Computed values

V_O + 2H defect close to the orthorhombic Hf0.5Zr0.5O2(100)/amorphous SiO2 interface, in o-Hf0.5Zr0.5O2, 5.9 Å away from interface 1
functional: HSE06
remark: one site in one model; a metastable level; the passivant doesn't stay bonded at the defect; this method missed its lab check
trap level Et(+4/+3) referenced to EV of orthorhombic Hf0.5Zr0.5O2: 3.57 eV
trap level Et(+3/+2) referenced to EV of orthorhombic Hf0.5Zr0.5O2: 1.40 eV

H atom in an interstitial position near the boundary between orthorhombic Hf0.5Zr0.5O2(100) and amorphous Al2O3, site in a-Al2O3 at 5.4 Å from interface no. 2, bound to 1 O in the +1 state and to 2 Al in the -1 state
functional: TASK
remark: one site in one model; one charge is only metastable; the same calculation in HSE06 missed its lab check
trap level Et(+1/0) referenced to EV of orthorhombic Hf0.5Zr0.5O2: 5.28 eV